Calculated properties

## Ti$_3$VSi$_2$Ge$_2$ (#47), with -1.6% equibiaxial strain parallel to (001) in the ordered crystal's frame
DFT-PBE results
lattice parameter along the a axis: 3.532 Å
lattice parameter b: 4.399 Å
unit-cell parameter c: 7.635 Å

## (11$\bar{2}$0)-oriented CuPt-ordered In$_{0.5}$Ga$_{0.5}$As surface, 4.2 Å thick film
PET-OMat-S+D3(BJ) (machine-learned potential) results
surface energy: 0.59 J/m^2